DFT results

formula; system; functional; remark; shortest bond from adsorbate Ir to surface Ir [Å]; nearest-neighbour C_ads–Ir_surf distance [Å]; maximum C-C bond length within the adsorbate [Å]; length of the Ir–O bond in the adsorbed state [Å]; max. C-O bond length (adsorbate) [Å]; max. Ir-C bond length (adsorbate) [Å]
Ir(acac)(CO)2 adsorbed on Ir(111) precovered with 3.7 NH per nm²; 1.61 nm² cell, acac: acetylacetonate; rev-vdW-DF2; "the layer rearranges into a higher form than its reference, and a lower one may exist; the search may have missed a lower arrangement of the layer"; 2.60; 1.95; 1.50; 2.06; 1.29; 2.05